According to HSE06, tetragonal Pb2HfO4 (space group No. 139) has a formation energy from the elements of -2.09 eV atom⁻¹.
At the LDA level, tetragonal Ag6TaNbS8 (space group No. 115) (remark: doubtful: it includes the strain energy of another functional's geometry) shows a formation energy from the elements of -0.49 eV atom⁻¹.
According to r2SCAN, rhombohedral CdRhCl6 (space group No. 148) has a formation energy from the elements of -0.84 eV atom⁻¹.
At the PBEsol level, Ca2Pt2In (space group Immm) shows a formation energy from the elements of -0.85 eV atom⁻¹.
According to r2SCAN, orthorhombic Ba3CdO4 (space group No. 65) has a formation energy from the elements of -2.29 eV atom⁻¹.
According to PET-OMat-S (machine-learned potential), monoclinic PdFe6 (space group No. 12) has a formation energy from the elements of 0.03 eV atom⁻¹.
According to MACE-MPA-0 (machine-learned potential), rhombohedral RuCo2Si4 (space group No. 166) has a formation energy from the elements of -0.38 eV atom⁻¹.
In experiments on CuGaSe2 (I-42d), the formation enthalpy is -316.6 kJ/mol. According to r2SCAN, tetragonal CuGaSe2 (space group No. 84) has a formation energy from the elements of -0.42 eV atom⁻¹.